tetragonal InGeWO$_{6}$ (space group #102)
functional: r2SCAN+U
elastic constant (C11): 313 GPa
elastic constant (C12): 197 GPa
elastic constant (C13): 168 GPa
elastic constant (C33): 448 GPa
elastic constant (C44): 108 GPa
elastic constant (C66): 209 GPa

tetragonal La$_{2}$CoN$_{2}$ (space group #139)
functional: r2SCAN meta-GGA
mean Bader charge (La): 1.65 e
mean Bader charge (Co): 0.04 e
mean Bader charge (N): -1.67 e

tetragonal SrIrGa$_{3}$ (space group #107)
functional: r2SCAN meta-GGA
resistivity times mean free path along worst axis: 18.6 ×10⁻¹⁶ Ω m²

CsNaTcCl6 (space group P-31c)
functional: r2SCAN+rVV10
electrons per atom (filled shells, Cs 5p): 6.0
band centre from the valence band top (filled shells, Cs 5p): -6.53 eV
electrons per atom (filled shells, Tc 4d): 5.1
band centre from the valence band top (filled shells, Tc 4d): -2.71 eV
electrons per atom (filled shells, Cl 3p): 5.5
band centre from the valence band top (filled shells, Cl 3p): -1.88 eV